Calculated properties

According to ωB97M-V with measured sublimation enthalpies, the reaction Ru(EtCp)(dmpd)(g) + 7 N2H4(g) → Ru(s) + 14 HCN(g) + 17 H2(g) (dmpd: 2,4-dimethylpentadienyl) (remark: this method missed its lab check) has a reaction enthalpy at 298 K of 12.54 eV.
At the ωB97M(2) with measured sublimation enthalpies level, the reaction MoBr4(g) + 1/2 Si2H6(g) → Mo(s) + SiBr4(g) + 3/2 H2(g) (remark: the same calculation in ωB97M-V missed its lab check) shows a reaction enthalpy at 298 K of -2.95 eV.